## SiGe etching by aqueous HF₂⁻ plus NH₄⁺ (cluster SiH(OH)₂-GeH₃, Si-Ge bond broken), 3 extra explicit H2O, [preassociated etchant] = 1 M, associative mechanism
ωB97M-V/SMD//B3LYP-D4 results
remark: this method missed its lab check
relative electronic energy of the pre-reactive complex (separated reactants set to zero): -38.1 kJ mol⁻¹
ΔE_elec of TS1 (Si-F formation) vs. separated reactants: -15.1 kJ mol⁻¹
electronic energy ΔE of the first intermediate (an adduct) with the separated reactants as zero: -32.0 kJ mol⁻¹
electronic energy of the second transition state (Si–Ge bond breaking) with respect to the isolated reactants: -20.2 kJ mol⁻¹
electronic energy of the post-cleavage intermediate Int2 (new ligand on the central atom) relative to the separated-reactant asymptote: -40.6 kJ mol⁻¹
E_elec(TS3, H transfer) − ΣE_elec(isolated reactants): -33.6 kJ mol⁻¹

## gas-phase formation of InF₃ and CH₄ from In(CH₃)F₂ and HF by protonolysis
ωB97M-V//ωB97X-D3(BJ) results
remark: this method missed its lab check on activation energies
enthalpic barrier at 298 K from infinitely separated reactants along the singlet reaction path: 56.5 kJ mol⁻¹

## w-Al₀.₆₇Sc₀.₃₃N(0001) capacitor (Mo(110) electrodes, shorted, V = 0), 8 cation planes thick, ordered alloy with zigzag chains of the rarer cation, bcc Mo strained to fit the film, single domain, with Ga in place of all the outermost cations at its top interface, polarized away from the top interface, at the interface that the polarization points toward
r2SCAN+rVV10 results
remark: not checked against measurements; an interface reacted
areal density of N(film)–Mo(electrode) contacts: 1.2 per nm²
minimum d(N–Mo) across the interface (film N, electrode Mo): 2.61 Å
mean contact distance between the film's nitrogen and the electrode's molybdenum atoms: 2.61 Å
areal density of Al(film)–Mo(electrode) contacts: 19.3 per nm²
minimum d(Al–Mo) across the interface (film Al, electrode Mo): 2.74 Å
mean contact distance between the film's aluminum and the electrode's molybdenum atoms: 3.00 Å

## a shorted capacitor of tetragonal (P4mm) PbTiO3 (001) on SrO-ended SrRuO3(001) and under Au(001), 17 cation planes thick, ending in TiO2, cubic perovskite SrRuO3 and fcc Au strained to fit the film, abrupt single-domain model, polarized away from the top interface
r2SCAN+rVV10 results
remark: not checked against measurements; the top electrode is strained by up to 5.7%; carriers spilled into the film in r2SCAN+rVV10, so barriers and fields reflect a pinned band edge, not the interface
bulk-normalized out-of-plane polarization at the film's midplane: 69 %

## Rh(CO)₂(acac) adsorbed on the (100) facet of Rh, acac: acetylacetonate
optB88-vdW//rev-vdW-DF2 results
remark: the same calculation in rev-vdW-DF2 missed its lab check on binding energies
free energy of adsorption with harmonic vibrational contributions at 200 °C and 10 Pa: -2.49 eV
free energy of adsorption with harmonic vibrational contributions at 300 °C and 10 Pa: -2.16 eV
free energy of adsorption with harmonic vibrational contributions at 400 °C and 10 Pa: -1.84 eV

## near-interface N vacancy in SiO₂/GaN(11̄00), 0.5 Å into GaN from interface no. 1, site having 3 Ga and 1 Si atoms as bonding partners
HSE06 results
remark: one site in one model; includes a wider rearrangement of the stack; the carrier is trapped on other atoms nearby; this method missed its lab check
(+1/0) charge transition level above the VBM of GaN: 2.92 eV
thermodynamic transition level (+1/0), energy below the conduction band edge of GaN: 0.29 eV
(+1/0) charge transition level above the VBM of amorphous SiO₂: 3.82 eV
(+1/0) charge transition level below the CBM of amorphous SiO₂: 3.66 eV
(0/-1) charge transition level above the VBM of GaN: 2.98 eV
thermodynamic transition level (0/-1), energy below the conduction band edge of GaN: 0.23 eV

## CoSi (#198), randomly distributed C interstitials, concentration of 6.2 per 100 lattice sites, magnetic moments initialized parallel, no lattice vibrations, isotropic average, spin-up and spin-down channels conducting in parallel
r2SCAN + Kubo-Greenwood on PBEsol geometries results
remark: not checked against measurements; spin mixing could raise it; unreliable and perhaps mostly an artifact, as the method gives even the perfect crystal a sizable resistivity; the host has few or slow carriers, so it may be off severalfold; the interstitials may not be on their most stable site; another site could change it twofold or more; a cell changed shape, which a film might not allow; not fully relaxed; this functional tends to overestimate metals' moments
electrical resistivity in the T → 0 limit: 405 uOhm cm
ρ_res/c (c = defect concentration): 65 μΩ cm per % of sites

## gaseous RhCp(OH2), name: aqua(cyclopentadienyl)rhodium
CCSD(T)//ωB97X-D3(BJ) results
remark: not checked against measurements
first vertical ionization energy: 6.09 eV
adiabatic ionization energy (AIE): 5.77 eV
vertical electron affinity (VEA): 0.23 eV
adiabatic electron affinity (anion is a weakly bound complex of fragments): 0.51 eV
anion VDE (anion is a weakly bound complex of fragments): 1.15 eV

## N on Ge's site near the interface of GeO2 on Ge(001), 4.0 Å into the Ge from interface 1
HSE06 results
remark: one site in one model; shallow levels aren't counted
most stable defect charge state with the Fermi energy at the top of the germanium valence band: 0.00 e
stable charge state with the Fermi level at the conduction band minimum of Ge: -1 e

## Zr at the Σ3 (112)[1-10] symmetric tilt grain boundary in fcc Al, one solute atom per 0.78 nm²
r2SCAN results
remark: only its sign was checked against measurements; may depend on the cell's size
Rice-Wang strengthening energy per solute atom (positive = strengthening, negative = embrittling), solute in its most stable site on either fracture surface: 0.69 eV
change in work of separation per area, solute in the most favourable surface site on either side of the fracture: 0.14 J m⁻²

## decomposition of SiH₃N(CH₃)₂* to N(CH₃)₂* + SiH₃* on Si-terminated NbSi₂(101̄2) with an overlayer of 13.7 Si atoms nm⁻², 1.53 nm² surface supercell
optB88-vdW//rev-vdW-DF2 results
remark: the same calculation in rev-vdW-DF2 missed its lab check on clean surfaces' barriers; the surface itself rearranges; the layer rearranges into a higher form than its reference, and a lower one may exist; the layer has a lower arrangement that the search missed
reverse activation barrier from the separately adsorbed products: 1.15 eV

## clean Si(001)-2×1 with −1.5% in-plane biaxial strain, neutral Al atom on Si's site, surface cell area 2.29 nm²
RPBE//r2SCAN+rVV10 results
remark: r2SCAN+rVV10 missed its lab check; may include the trapping of the dopant's carrier
segregation energy to the first (top) atomic layer from the 9th (negative = energetically favored): -0.96 eV
segregation energy from the ninth to the third atomic layer (between the dimer rows), negative if favourable: -0.25 eV
ΔE(9→4) between dimer rows, negative when favorable: -0.17 eV
ΔE_seg (L9 → L6), <0 favourable: -0.03 eV

## initially bare amorphous-phase Al₂O₃ with 7.2 × 10¹⁴ S atoms/cm² incorporated in place of O, surface unit cell of 1.11 nm²
r2SCAN+rVV10 results
remark: a rebuilt layer, which a real surface needn't reach; from a provisional projection; one patch of a glass that a learned potential made
mean ICOHP in the starting surface of the aluminum–oxygen back bonds that remain intact, surface Al subsequently bonded to 1 added S: -5.88 eV
final-state average ICOHP of the unbroken back bonds to O of surface Al atoms having 1 added S neighbors: -5.81 eV

## gas-phase abstraction from the aluminum complex Al(N(CH₃)₂)3 by NH₂, yielding Al(CH₃NCH₂)(N(CH₃)₂)2 and NH₃
ωB97X-D3(BJ) results
entropy of the doublet transition state relative to the separated reactants at 298 K and 1 bar: -137.7 J/(mol K)
ZPE contribution to ΔH‡ relative to the separated reactants on the doublet surface: 0.3 kJ mol⁻¹

## α-cristobalite SiO2(101) with 4.9 single silanols per nm², band of the antisymmetric C-H stretch of CH3 bonded to N (the higher in wavenumber of 2 such; 4 modes per cell) at the reacting site after the step O-SiMe3* + SiH(NMe2)3 → O-SiH(NMe2)2* + SiMe3(NMe2) (earlier: SiMe3(NMe2) binds at O-H and loses NMe2 as HNMe2), 1.6 nm² cell
PBEsol results
remark: the product may have lower forms
mean internuclear distance r of the bonds taking part in the stretch: 1.103 Å

## tetragonal (P42/nmc) HfO2 with Y on 6.25% of the cation sites and H on 3.12% of the anion sites, stress-free, one quasi-random Hf30Y2O62H2 cell
r2SCAN+rVV10 results
ECN(H): 2.7
average bond length of H: 2.103 Å

## isolated slab with 6 metal-atom layers built from bulk ferroelectric Pca21 ZrO₂ in the (100) orientation, P ∥ c, 1 HCl(ads) per face, 26 Å² cell
r2SCAN+rVV10 results
remark: not checked against measurements; the bare film is only metastable
ΔE_ads per HCl vs. the bare slab (exothermic if negative): -1.728 eV

## O₂Ru (#136), rutile-type structure, uniaxial tension along [100], other stresses relaxed
r2SCAN results
remark: run without spin, though a magnetic state lies lower at the highest stress
length of the most stretched Ru–O bond at 12.5% tensile strain: 1.982 Å
length of the most stretched Ru–O bond at 15% tensile strain: 1.998 Å

## substitutional Sn on the W site in amorphous W₃₆Si₁₄N₅₀, mean across local environments, one per site
r2SCAN results
remark: not checked against measurements; a learned potential made the glass; only 1 site gave a value; sites were chosen for an easy hop of the host's atom
vacancy binding energy, Eb, with a neighbouring W vacancy (positive if attractive): 0.52 eV
Ea(vacancy hop) − Ea(W self-hop), from barrier difference minus vacancy binding: -0.71 eV

## (Zn, W)-codoped t-Hf₀.₅Zr₀.₅O₂ (P42/nmc) with dopants on 6.25% and 6.25% of cation sites, respectively, zero pressure, one Hf₁₄Zr₁₄Zn₂W₂O₆₄ SQS
r2SCAN+rVV10 results
ECN(W): 5.4
average bond length of W: 1.910 Å
ECN(O): 3.0
average bond length of O: 2.098 Å

## baddeleyite-type HfO₂, interstitial hydrogen paired with substitutional titanium on the hafnium site, total magnetic moment 0 μB for q = -1 and 1 μB for q = -2, metastable configuration at q = -1
DD-r2SCAN results
remark: one charge is never the lowest (negative U); the pair isn't bound at some charges
double acceptor level (1−/2−) above Ev: 4.22 eV
double acceptor level (1−/2−) below Ec: 2.36 eV

## gas-phase addition Mo((CH3)3CN)2Cl2 + SiH4 → MoH(SiH3NC(CH3)3)((CH3)3CN)Cl2
transition-state theory with Eckart tunneling on PBE0-D3(BJ)//ωB97X-D3(BJ) results
remark: not checked against measurements; may be far slower at low pressure
log10 k_HPL at 100 °C (k in cm³/molecule/s): -24.3
log10 k_HPL at 200 °C (k in cm³/molecule/s): -22.2
log10 k_HPL at 300 °C (k in cm³/molecule/s): -20.8
log10 k_HPL at 400 °C (k in cm³/molecule/s): -19.8

## gaseous La(SiMe3)Cl2, name: dichloro(trimethylsilyl)lanthanum
ωB97X-D3(BJ) results
internuclear separation R(La–Si): 2.834 Å
centre-to-ligand La–Cl distance: 2.614 Å
angle Cl-La-Cl: 128 °
smallest Cl–La–Si valence angle: 114 °
largest ∠Cl–La–Si: 117 °

## vapor-phase SiCl₂ insertion into a bond of NiCl₂ producing Ni(SiCl₃)Cl
collision theory for hard spheres 5 Å across results
remark: not checked against measurements; no saddle was found, and the real rate may be far lower; needs a change of spin, so may be far slower; may be far slower at low pressure
base-10 logarithm of an upper bound to the triplet-path bimolecular rate constant in cm³ molecule⁻¹ s⁻¹ at 100 °C in the high-pressure limit: -9.5
base-10 logarithm of an upper bound to the triplet-path bimolecular rate constant in cm³ molecule⁻¹ s⁻¹ at 200 °C in the high-pressure limit: -9.5
base-10 logarithm of an upper bound to the triplet-path bimolecular rate constant in cm³ molecule⁻¹ s⁻¹ at 300 °C in the high-pressure limit: -9.4
base-10 logarithm of an upper bound to the triplet-path bimolecular rate constant in cm³ molecule⁻¹ s⁻¹ at 400 °C in the high-pressure limit: -9.4